Simulation summary

Calculations on a C atom (in a molecule with no bond to the surface; bonded to 3 H and C; one of 2 alike) of intact adsorbed Hf(MeCp)2Me(OMe) on α-cristobalite SiO$_{2}$(101) slab with single (Q3) silanols at a coverage of 4.9 nm⁻² (at a coverage of 0.61/nm²) with r2SCAN ΔSCF on r2SCAN+rVV10 geometries (remark: its lab check passed, but had no case like this) yield a BE(C 1s) relative to E$_{vac}$ of the surface prior to adsorption (single-line experimental calibration) of 290.22 eV.